First-principles data

Calculations on TiB2 (space group P6/mmm) (AlB2-type structure, in shear on (0001) along [2-1-10], other stresses relaxed) with DFT-r2SCAN yield a volumetric strain at a shear strain of 1.4% of 0.0 %, a volumetric strain at a shear strain of 3.5% of 0.1 %, a volumetric strain at a shear strain of 7% of 0.6 %, a volumetric strain at a shear strain of 10.5% of 1.4 %, a volumetric strain at a shear strain of 14% of 2.4 % and a volumetric strain at a shear strain of 17.5% of 3.6 %. Calculations on intermetallic NbAl3 (space group No. 139) (D0₂₂, (001)[010] shear, other stress components relaxed) with DFT-r2SCAN (remark: past the first instability in r2SCAN) yield a volumetric strain at a shear strain of 24.5% of 4.7 %, a volumetric strain at a shear strain of 28% of 5.9 %, a volumetric strain at a shear strain of 31.5% of 7.2 %, a volumetric strain at a shear strain of 35% of 8.5 % and a volumetric strain at a shear strain of 38.5% of 10.0 %.